DFT results

Calculations on the (001) surface of Ta2NbMo8 (C2/m) (13.7 Å film) with HSE12s yield a theoretical E_gap of 0.00 eV. With hybrid DFT (HSE06), we obtain for Mg3ZnO4 (Cm, no. 8) a V/N of 11.8 Å³/atom. Calculations on In3P2As (Pm, no. 6) with hybrid DFT (HSE06) yield a theoretical max. energy gap near EF of 0.975 eV and a theoretical energy gap between occupied and unoccupied states of 0.975 eV. With DFT (PBEsol), we obtain for a germanium-for-aluminum substitution in ZrNbAlC (P-3m1, no. 164) (1/8 substitution) a ΔE_sub of -0.58 eV.